{"formula": "ordered Sn0.5Ge0.2Si0.3", "sg": "Imm2", "xc": "r2SCAN", "length of lattice vector a [Å]": 4.253, "b-axis length [Å]": 4.276, "c-axis length [Å]": 30.47}
{"formula": "YAgCu", "sg": "I4mm", "xc": "r2SCAN", "length of lattice vector a [Å]": 3.579, "c-axis length [Å]": 9.085}
{"formula": "Ba5Bi3", "sg": "P63/mcm", "xc": "r2SCAN", "length of lattice vector a [Å]": 10.27, "c-axis length [Å]": 7.975, "observed": "a = 10.13, c = 7.79 Å (Mn5Si3 type, X-ray diffraction)"}
{"formula": "MgTi2O4", "sg": "I41/amd", "case": "Mn substituting for Ti, 1 in 8", "xc": "r2SCAN", "length of lattice vector a [Å]": 6.022, "c-axis length [Å]": 8.498, "⟨d⟩ from the doped site to its 6 NNs [Å]": 2.152, "ΔV_atom/V_atom [%]": 0.938}
{"formula": "PtAuGa2", "sg": "P-3m1", "case": "Si substituting for Ga, 16.7% Si", "xc": "r2SCAN", "length of lattice vector a [Å]": 3.896, "c-axis length [Å]": 5.380, "⟨d⟩ from the doped site to its 6 NNs [Å]": 2.541, "ΔV_atom/V_atom [%]": -1.133}
{"formula": "HfZr2MoC4", "sg": "R3m", "case": "W substituting for Mo, 1 in 4", "xc": "r2SCAN", "remark": "doubtful: the cells may differ in a second way, such as a distortion that only some of them made, so their differences needn't come from the stated change", "length of lattice vector a [Å]": 3.259, "c-axis length [Å]": 31.78, "⟨d⟩ from the doped site to its 6 NNs [Å]": 2.219, "ΔV_atom/V_atom [%]": 0.330}
{"formula": "PbSnS2", "sg": "R3m", "xc": "r²SCAN+rVV10", "length of lattice vector a [Å]": 4.025, "c-axis length [Å]": 22.38}
{"formula": "MgCd5Se4Te2", "sg": "P3m1", "xc": "r2SCAN", "length of lattice vector a [Å]": 4.421, "c-axis length [Å]": 21.65}
{"formula": "Nb2RuCo3", "sg": "P63/mmc", "case": "Pd_{Ru} center, 1 in 6", "xc": "r2SCAN", "length of lattice vector a [Å]": 4.760, "c-axis length [Å]": 8.316, "⟨d⟩ from the doped site to its 6 NNs [Å]": 2.521, "ΔV_atom/V_atom [%]": 0.703}
{"formula": "NaH4AsO5", "sg": "P21/m", "case": "Sn_{As} center, 1 in 4", "xc": "HSE06", "length of lattice vector a [Å]": 5.786, "b-axis length [Å]": 7.160, "c-axis length [Å]": 5.923, "⟨d⟩ from the doped site to its 4 NNs [Å]": 1.951, "ΔV_atom/V_atom [%]": 4.385}
{"formula": "Hf4PtPd", "sg": "P4/mmm", "case": "Ti_{Hf} center (next to 9 Hf, 1 Pd and 4 Pt), 6.25% Ti", "xc": "r2SCAN", "length of lattice vector a [Å]": 3.276, "c-axis length [Å]": 10.66, "⟨d⟩ from the doped site to its 14 NNs [Å]": 3.089, "ΔV_atom/V_atom [%]": -1.081}
{"formula": "PtSe2Br2", "sg": "C2/m", "xc": "HSE06+D3", "length of lattice vector a [Å]": 14.59, "b-axis length [Å]": 3.776, "c-axis length [Å]": 4.626, "ρ [g/cm^3]": 6.773, "mean nearest-neighbor separation [Å]": 2.428, "cell angle beta (conventional cell) [°]": 99.40}
{"formula": "InBiSe2", "sg": "R3m", "xc": "r2SCAN", "length of lattice vector a [Å]": 4.190, "c-axis length [Å]": 23.88}
{"formula": "ordered In0.75Ga0.25Sb", "sg": "Cm", "case": "Se_{Sb} center (site 6 of 8), 1 in 24", "xc": "r2SCAN", "length of lattice vector a [Å]": 7.912, "b-axis length [Å]": 4.564, "c-axis length [Å]": 29.88, "⟨d⟩ from the doped site to its 4 NNs [Å]": 2.740, "ΔV_atom/V_atom [%]": -0.258}
{"formula": "wurtzite ZnSe", "sg": "P63mc", "case": "Pt substituting for Zn, 1 in 18", "xc": "r2SCAN", "length of lattice vector a [Å]": 3.986, "c-axis length [Å]": 6.628, "⟨d⟩ from the doped site to its 4 NNs [Å]": 2.503, "ΔV_atom/V_atom [%]": 0.199}
{"formula": "SrBi2O4", "sg": "C2/m", "case": "Ca_{Bi} center (site 2 of 2), 1 in 8", "xc": "r²SCAN+D3(BJ)", "length of lattice vector a [Å]": 18.82, "b-axis length [Å]": 4.297, "c-axis length [Å]": 5.960, "⟨d⟩ from the doped site to its 4 NNs [Å]": 2.277, "ΔV_atom/V_atom [%]": -4.199}